First-principles data

formula & space group & theory & result \\
\hline
RbHg₂FeF₈ & P1̄ & r2SCAN+U & m*_DOS (electrons) 0.73 m_e; Nc at 300 K 1.6e+19 cm⁻³; energy offset of the next same-spin conduction band 0.44 eV; effective mass of holes 2.4 m_e; hole density-of-states effective mass 4.8 m_e; effective valence band density of states (300 K) 2.7e+20 cm⁻³ \\
Fr2Rb3IO6 & C2/m & DFT (r2SCAN) & m*_DOS (electrons) 0.38 m_e; Nc at 300 K 5.9e+18 cm⁻³; energy difference between the first and second conduction bands 2.37 eV; effective mass of holes 8.0 m_e; hole density-of-states effective mass 14 m_e; effective valence band density of states (300 K) 1.4e+21 cm⁻³ \\
LaCrF₆ & R3̄m & r2SCAN+U & m*_DOS (electrons) 21 m_e; Nc at 300 K 2.4e+21 cm⁻³; energy offset of the next same-spin conduction band 0.00 eV; energy separation to the opposite-spin conduction band minimum 0.05 eV; effective mass of holes 19 m_e; hole density-of-states effective mass 19 m_e \\
MnIn₂Zr₂S₆ & C2/m & DFT (r2SCAN) & m*_DOS (electrons) 2.8 m_e; Nc at 300 K 1.2e+20 cm⁻³; energy offset of the next same-spin conduction band 0.11 eV; effective mass of holes 0.41 m_e; hole density-of-states effective mass 0.66 m_e; effective valence band density of states (300 K) 1.3e+19 cm⁻³ \\